Computed values

* pristine Ru(0001), reaction Ru(acac)2(CO)2 → Ru(acac)(CO)2* + acac* (Ru(acac)2(CO)2 = bis(acetylacetonato)dicarbonylruthenium), 1.57 nm² supercell, gas pressure 10 Pa: transition-state theory on rev-vdW-DF2//r2SCAN+rVV10 (remark: this method missed its lab check on sticking probabilities; a higher saddle may lie on the way; crowded by its periodic images; the adsorbed molecule has a nearly broken bond; the product can fall back, so it assumes a further step that takes 1 s; with estimated vibrations) log10 of the site-normalised net rate (s⁻¹) at 150 °C, parallel reactions not considered 2.1, log10 of the site-normalised net rate (s⁻¹) at 250 °C, parallel reactions not considered 2.0, log10 of the site-normalised net rate (s⁻¹) at 350 °C, parallel reactions not considered 1.9, log10 of the site-normalised net rate (s⁻¹) at 450 °C, parallel reactions not considered 1.8
* CH2(ads) → CH(ads) + H(ads) on the Mo(110) surface: r2SCAN+rVV10//rev-vdW-DF2 (remark: the same calculation in rev-vdW-DF2 missed its lab check) transition-state energy relative to the adsorbed reactant 0.16 eV